{"compound": "Pb5ZnS2Te4", "space_group": "No. 8", "method": "PET-OMat-S (machine-learned potential)", "frequency of the lowest Γ-point optical mode (negative values denote imaginary frequencies) [1/cm]": 17.41}
{"compound": "MnPd2PtNi4", "space_group": "No. 123", "method": "PBEsol", "frequency of the lowest Γ-point optical mode (negative values denote imaginary frequencies) [1/cm]": 109.6}
{"compound": "Ag4SeF2", "space_group": "No. 139", "method": "SevenNet-l3i5+D3(BJ) (machine-learned potential)", "frequency of the lowest Γ-point optical mode (negative values denote imaginary frequencies) [1/cm]": -66.34}
{"compound": "Na2LiMnH6", "space_group": "P-3m1", "method": "PBEsol", "frequency of the lowest Γ-point optical mode (negative values denote imaginary frequencies) [1/cm]": 126.1}
{"compound": "Lu2S2Te", "space_group": "No. 71", "method": "PET-OMat-S (machine-learned potential)", "frequency of the lowest Γ-point optical mode (negative values denote imaginary frequencies) [1/cm]": 34.62}
{"compound": "Ta2PtSi2", "space_group": "No. 71", "method": "PET-OMat-S (machine-learned potential)", "frequency of the lowest Γ-point optical mode (negative values denote imaginary frequencies) [1/cm]": 56.27}
{"compound": "MgIr2N6", "space_group": "No. 65", "method": "MACE-MPA-0 (machine-learned potential)", "frequency of the lowest Γ-point optical mode (negative values denote imaginary frequencies) [1/cm]": -135.3}
{"compound": "InB2NSb2", "space_group": "No. 156", "method": "PBEsol", "frequency of the lowest Γ-point optical mode (negative values denote imaginary frequencies) [1/cm]": 62.27}
{"compound": "CuAl8", "space_group": "No. 139", "method": "HSE12s", "frequency of the lowest Γ-point optical mode (negative values denote imaginary frequencies) [1/cm]": 82.55}
{"compound": "K2CaHfSe4", "space_group": "No. 10", "method": "PET-MAD-S 1.6 (machine-learned potential)", "frequency of the lowest Γ-point optical mode (negative values denote imaginary frequencies) [1/cm]": 55.44}
{"compound": "Cd4Zn4Se7Te", "space_group": "No. 156", "method": "Stillinger-Weber (force field)", "frequency of the lowest Γ-point optical mode (negative values denote imaginary frequencies) [1/cm]": 23.12}
{"compound": "Sc8Mn3SnN2", "space_group": "Amm2", "method": "PET-OMat-S (machine-learned potential)", "frequency of the lowest Γ-point optical mode (negative values denote imaginary frequencies) [1/cm]": -91.05}
{"compound": "TaNb6", "space_group": "No. 139", "method": "MACE-MPA-0 (machine-learned potential)", "frequency of the lowest Γ-point optical mode (negative values denote imaginary frequencies) [1/cm]": 24.28}
{"compound": "ZnAl2HfN4", "space_group": "Pm", "method": "PBEsol", "frequency of the lowest Γ-point optical mode (negative values denote imaginary frequencies) [1/cm]": 114.7}
{"compound": "C15 CaIr2", "method": "PBEsol", "frequency of the lowest Γ-point optical mode (negative values denote imaginary frequencies) [1/cm]": 66.67}
{"compound": "Hf5Fe4Al", "space_group": "No. 123", "method": "LDA", "frequency of the lowest Γ-point optical mode (negative values denote imaginary frequencies) [1/cm]": 42.57}
{"compound": "LiNbTe2", "space_group": "No. 194", "method": "WC", "frequency of the lowest Γ-point optical mode (negative values denote imaginary frequencies) [1/cm]": 35.90}
{"compound": "IrPtNi2Al4", "space_group": "No. 107", "method": "PBEsol", "frequency of the lowest Γ-point optical mode (negative values denote imaginary frequencies) [1/cm]": 92.76}
{"compound": "NbCoGa", "space_group": "No. 189", "method": "SevenNet-0 (machine-learned potential)", "remark": "doubtful: it relaxed to a cell whose proportions differ from the given one's by over 8%", "frequency of the lowest Γ-point optical mode (negative values denote imaginary frequencies) [1/cm]": 94.01}
{"compound": "CsLaTi2O6", "space_group": "No. 123", "method": "SevenNet-0 (machine-learned potential)", "frequency of the lowest Γ-point optical mode (negative values denote imaginary frequencies) [1/cm]": -257.0}
{"compound": "VSn3S6Se2", "space_group": "No. 5", "method": "SevenNet-l3i5 (machine-learned potential)", "frequency of the lowest Γ-point optical mode (negative values denote imaginary frequencies) [1/cm]": 43.49}
{"compound": "CBrN", "space_group": "No. 129", "system": "under an applied pressure of 0.5 GPa", "method": "r²SCAN+D3(BJ)", "frequency of the lowest Γ-point optical mode (negative values denote imaginary frequencies) [1/cm]": 70.06}
{"compound": "Zr6GaN", "space_group": "R-3", "method": "MACE-MPA-0 (machine-learned potential)", "frequency of the lowest Γ-point optical mode (negative values denote imaginary frequencies) [1/cm]": 65.86}
{"compound": "TiWAlC", "space_group": "P-3m1", "method": "PET-OMat-S (machine-learned potential)", "frequency of the lowest Γ-point optical mode (negative values denote imaginary frequencies) [1/cm]": 79.38}